Simulation summary

r2SCAN meta-GGA run on GaN [P6_3mc], ordered In-for-Ga substitution (1 per 6 Ga sites), wurtzite-type, uncharged Ga5InN6 cell in space group P31m, under pure shear stress along [-12-10] on (10-10), remaining stresses relaxed finished: distance between the Ga-N neighbours that the load stretches most (at 0% shear strain) = 1.929 Å, distance between the Ga-N neighbours that the load stretches most (at 1.4% shear strain) = 1.932 Å, distance between the Ga-N neighbours that the load stretches most (at 3.5% shear strain) = 1.935 Å, distance between the Ga-N neighbours that the load stretches most (at 7% shear strain) = 1.943 Å, distance between the Ga-N neighbours that the load stretches most (at 10.5% shear strain) = 1.952 Å, distance between the Ga-N neighbours that the load stretches most (at 14% shear strain) = 1.964 Å